Calculated properties

compound, space group, case, theory, density of states within about 0.4 eV of the Fermi energy [states/eV per atom]
InTi₂, I4/mmm, -, LDA, 1.020
Ge₄PtSr₂Zn₃, P4̄m2, "neutral platinum-on-germanium antisite (site 1 of 3), cell size N_atoms = 30", r2SCAN+SOC, 0.358